compound & case & method & remark & log10 k_fwd (s⁻¹ per site, unit coverages) at 200 °C & log10 k_fwd (s⁻¹ per site, unit coverages) at 300 °C & log10 k_fwd (s⁻¹ per site, unit coverages) at 400 °C \\
\hline
Langmuir-Hinshelwood step hfac* + HCOOH* → Hhfac* + HCOO* on Ru(0001) & Hhfac: hexafluoroacetylacetone (enol), hfac: hexafluoroacetylacetonate & harmonic transition-state theory on rev-vdW-DF2 & this method missed its lab check on barriers; a lower minimum lies just before the saddle & 11.7 & 11.8 & 11.9 \\
the reaction MoO2I2* + B* → MoO2I* + BI* on Mo(321) & - & harmonic transition-state theory on rev-vdW-DF2 & this method missed its lab check on barriers; only an estimate, as no saddle converged & -1.2 & 1.3 & 3.2 \\